Simulation summary

Crystal  Space group  System  Theory  Remark  Result  experiment
Hf3ZrO (hafnium zirconium oxide)  Pm-3m, no. 221  N-on-O substitution (N_{O}), 12.5% N  HSE12  -  density of states within about 0.4 eV of the Fermi level 0.490 states/eV per atom  -
Ba2CrO3F  P4/nmm, no. 129  (100) facet, 7.9 Å film  r²SCAN  -  largest spin moment on one atom 2.462 μB  -
Ta5Mo4  I4/mmm  (101) surface, 12.1 Å film  HSE06  -  calculated band gap 0.00 eV  -
Na2ZnO2 (sodium zinc oxide)  P2_1/c, no. 14  neutral O self-interstitial (O_{i}), 40-atom cell, from the pure elements  LDA  doubtful: it includes the strain energy of another functional's geometry  defect formation energy -0.11 eV  -
Zr2WGe2 (zirconium tungsten germanide)  P4/mbm, no. 127  -  WC  doubtful: it includes the strain energy of another functional's geometry  energy of formation -0.64 eV/atom  -
LiBiF4  I41/a  Cl substituting for F, 1 in 16  HSE06  -  substitution energy 2.54 eV  -
Y5RuIr4  P4/mmm  (110) surface, 9.6 Å film  r2SCAN+SOC  doubtful: it includes the strain energy of another functional's geometry  surface energy 1.58 J/m2  -
Ti6Al2C  -  (111) film, about 14 Å thick (on the ordered crystal's own axes), with Ga for the outermost Al  PBEsol  -  mean distance to the nearest neighbour 2.245 Å; height between the outermost atoms 11.87 Å; distance from a replaced site to the nearest atom of the rest of the film 2.886 Å  -
CsRbTe (cesium rubidium telluride)  P4/nmm, no. 129  neutral vacant Te site (Va_{Te}), 24-atom cell, from the pure elements  PBEsol  -  defect formation energy 3.51 eV  -
PbSe  P63/mmc  (11-20) surface, 8.4 Å film  sX-LDA  -  calculated smallest direct gap 1.236 eV  bulk PbSe (rocksalt, Fm-3m): smallest direct gap = 0.29 eV (300 K, direct)
RbSrCl2Br  P4/mbm, no. 127  -  evGW0@r2SCAN  -  calculated band gap 7.57 eV  -
Sc3Sb2Te  C2/m  (010) surface, 12.3 Å film  r2SCAN+SOC  -  work function 4.00 eV  -
K2IrCl2Br4  C2/m, no. 12  (001) facet, 11.7 Å film  TASK  -  net moment 0.11 μB/atom  -
α-TeO2  P41212  Mn substituting for Te, 1 in 16  PBEsol  -  net spin moment of the cell 3 μB; largest spin moment on one atom 2.269 μB  -
HfTa3WC5 (hafnium tantalum tungsten carbide)  I4mm, no. 107  (110) facet, 6.7 Å film  PBEsol  -  work function 3.64 eV  -
intermetallic YGa3  Pm-3m, no. 221  -  PBEsol  -  density of states within about 0.2 eV of the Fermi level 0.403 states/eV per atom; mean Fermi velocity 7.597 10⁵ m/s  -